First-principles data

Within GW (G0W0@HSE06), K2TlH3S3 (space group R3, No. 146) (start: HSE06) is found to have a calculated band gap of 4.54 eV.
potassium tetrafluoroferrate(III) (KFeF4) (space group Cmc21, No. 36) was studied in HSE06, where its calculated band gap equals 5.16 eV.